DFT results

| Formula | System | Method | Remark | Result |
|---|---|---|---|---|
| bare W(110) | reaction C6H5* + H2 → C6H6 + H* at a full inhibitor layer of C6H6 (bound by C6H6 → C6H5* + ½ H2; 2.7 per nm²), 1.48 nm² cell | RPBE//r²SCAN+rVV10 | r2SCAN+rVV10 missed its lab check on layers' densities and losses | reaction energy (from the separated reactants to the adsorbed products) -0.73 eV; reaction energy (from the separated reactants to the separated products) -0.47 eV; desorption energy of the gaseous product 0.27 eV |
| amorphous SiO2 surface bearing 4.1 OH groups per nm² | reaction O-H* + Mn(EtCp)2 → O-Mn(EtCp)* + EtCpH (Mn(EtCp)2 = bis(ethylcyclopentadienyl)manganese), 1.45 nm² cell | r²SCAN+rVV10 | not checked against measurements; one patch of a glass that a learned potential made; the gas's spin state is unsure; the slab has a lower form | reaction energy (from the separated reactants to the adsorbed products) -1.74 eV; reaction energy (from the separated reactants to the separated products) -0.40 eV; reaction energy (from the separated reactants to the separated products, with the surface annealed) -0.69 eV |
| disordered RuO2 on Ru(0001) with an OH density of 3.8 nm⁻² (ruthenium native-oxide model) | reaction CoCp2 → C10H9Co* + H* (by C-H scission, and then H2O leaves to the gas, taking the surface's OH with it; CoCp2 = bis(cyclopentadienyl)cobalt), 1.57 nm² cell | RPBE//r²SCAN+rVV10 | not checked against measurements; its electronic state is in doubt; one patch of a glass that a learned potential made | reaction energy (from the separated reactants to the adsorbed products) 0.70 eV; reaction energy (from the separated reactants to the separated products) 0.51 eV; desorption energy of the gaseous product -0.18 eV |
| bare Cu(111) | reaction Ru(EtCp)(dmpd) → C14H19Ru* + H* (by C-H scission; Ru(EtCp)(dmpd) = (2,4-dimethylpentadienyl)(ethylcyclopentadienyl)ruthenium) at a full inhibitor layer of butanethiol (bound by BuSH → C4H9S* + ½ H2; 6.1 per nm²), less one molecule per cell,, 1.48 nm² cell | rev-vdW-DF2//r²SCAN+rVV10 | not checked against measurements; a product has no bond to the surface, and might desorb | reaction energy (from the separated reactants to the adsorbed products) 0.85 eV |